{"formula": "Hg4ZnSe5", "sg": "R3m", "case": "-1% uniaxial strain along [0001]", "xc": "Stillinger-Weber (force field)", "atomic volume [A^3/atom]": 26.8}
{"formula": "Rb₂AuGaBr₆", "sg": "Fm-3m, #225", "xc": "DFT-PBEsol", "formation enthalpy [eV/atom]": -1.14}
{"formula": "Pt2Ni3Cu5", "sg": "C2/m", "xc": "EAM (force field)", "atomic volume [A^3/atom]": 11.6}
{"formula": "Ti₆GaSb", "sg": "P-6m2, #187", "case": "at 10 GPa", "xc": "DFT-PBE", "electronic DOS in a window of about ±0.2 eV centered on the Fermi energy [states/eV per atom]": 0.967}
{"formula": "CdZnTe₂", "sg": "R3m, #160", "case": "-1% (0001) biaxial strain", "xc": "DFT-PBE", "atomic volume [A^3/atom]": 32.4}
{"formula": "Ta₂NbN₃", "sg": "P-6, #174", "xc": "optB88-vdW", "remark": "doubtful", "electronic DOS in a window of about ±0.2 eV centered on the Fermi energy [states/eV per atom]": 0.109}
{"formula": "Na₂SnAs₂", "sg": "Ibam, #72", "xc": "DFT-r2SCAN", "conduction-band effective mass [m0]": 0.54}
{"formula": "TiRu2Al", "sg": "P4/mmm", "case": "+3% uniaxial strain along [001], other dimensions held", "xc": "DFT-PBEsol", "average distance from each atom to its closest neighbor [angstrom]": 2.633, "d_min(Ti–first shell) [angstrom]": 2.638, "maximum first-shell bond length around titanium [angstrom]": 2.638}
{"formula": "Sn2Ge2SeTe3", "sg": "Cm", "case": "+0.75% uniaxial strain along [001]", "xc": "DFT-r2SCAN", "directional harmonic mean hole mass ⟨1/m_h*⟩⁻¹ [m0]": 0.265}
{"formula": "Sr₂HfTaO₆", "sg": "P4/mmm, #123", "xc": "DFT-PBE", "formation enthalpy [eV/atom]": -3.10}
{"formula": "InFeO3", "sg": "R32", "case": "+1.5% uniaxial strain along [0001]", "xc": "DFT-PBE", "mean transverse normal strain [%]": -0.390}
{"formula": "MoV₃O₈", "sg": "C2/m, #12", "xc": "DFT-PBEsol", "atomic volume [A^3/atom]": 10.0}